Simulation summary

Within rev-vdW-DF2, atomic Cl adsorbed on Si-terminated PtSi(011) (axes b < a < c) precovered with 10.1 Pt per nm² (1.58 nm² cell) (remark: the surface itself rearranges; an adsorbed state may be short-lived) is found to have a minimum bond length from adsorbed-species chlorine to surface platinum of 2.43 Å.